Simulation summary

Within RPBE//rev-vdW-DF2, the reaction TiBr4(g) + 13 AlH(CH3)2(g) → Al3Ti(s) + 6 Al(CH3)3(g) + 4 Al(CH3)2Br(g) + 13/2 H2(g) (remark: this method missed its lab check, putting depositions too far uphill) is found to have an electronic reaction energy of -6.79 eV, a reaction free energy with each gas at 1 bar (200 °C) of -6.78 eV, a reaction free energy with each gas at 1 bar (300 °C) of -6.84 eV and a reaction free energy with each gas at 1 bar (400 °C) of -6.90 eV.